LaIn3 [Pm-3m], (110) surface by DFT-r2SCAN → surface energy γ 0.86 J/m^2
HfSr2O4(110) slab [P42/ncm] by DFT-r2SCAN → surface energy γ 1.13 J/m^2
CuInSeS [I212121], (101) surface by DFT-r2SCAN → surface energy γ 0.47 J/m^2
Ga3Zr5(001) slab [I4/mcm] by DFT-r2SCAN → surface energy γ 1.74 J/m^2
Ag2NiF4 [P21/c], (100) surface by DFT-r2SCAN → surface energy γ 0.48 J/m^2
In3Cu9La2(100) slab [Pnnm] by DFT-r2SCAN → surface energy γ 1.30 J/m^2
Ca5Sb2Te2(010) slab [Cmce] by r2SCAN+rVV10 → surface energy γ 0.70 J/m^2
Ga3VTi4(314) slab [I4/mmm] by DFT-r2SCAN → surface energy γ 2.17 J/m^2
Ga3BiTe2(211) slab [I4/mmm] by RPBE (remark: perhaps lowered by a distortion) → surface energy γ 0.04 J/m^2
InGe2SbTe5(01-13) slab [P3m1] by r2SCAN+rVV10 → surface energy γ 0.37 J/m^2
nickel tungstate(010) slab [Cmmm] by DFT-r2SCAN → surface energy γ 0.36 J/m^2
Hg3TeSe2 [Cc], (33-1) surface by DFT-r2SCAN → surface energy γ 0.18 J/m^2
SnIn2ZnAs4(103) slab [I-42m] by r2SCAN+rVV10 → surface energy γ 0.82 J/m^2
AlTi3C4(100) slab [Pm-3m] by DFT-r2SCAN → surface energy γ 1.61 J/m^2
HfLa3O(111) slab [Pm-3m] by r2SCAN+rVV10 → surface energy γ 1.27 J/m^2
Zr5MgN6(131) slab [C2/m] by DFT-r2SCAN → surface energy γ 1.54 J/m^2
ZrSi2O6(111) slab [C2/c] by DFT-r2SCAN → surface energy γ 1.24 J/m^2
Hf3SiN2(10-12) slab [P63/mmc] by DFT-r2SCAN → surface energy γ 1.76 J/m^2
Ru2O5(310) slab [C2/c] by DFT-r2SCAN → surface energy γ 1.17 J/m^2
Ta3Re [Fm-3m], (210) surface by DFT-r2SCAN → surface energy γ 3.22 J/m^2
InAg2BS4(110) slab [I-4] by DFT-r2SCAN → surface energy γ 0.38 J/m^2
ZnBeGe2As4(114) slab [I-4] by DFT-r2SCAN (remark: may be polar) → surface energy γ 0.90 J/m^2
Rb2FeO4 [Pnma], (102) surface by DFT-r2SCAN → surface energy γ 0.28 J/m^2
Zn2AcCa(331) slab [Fm-3m] by DFT-r2SCAN → surface energy γ 0.85 J/m^2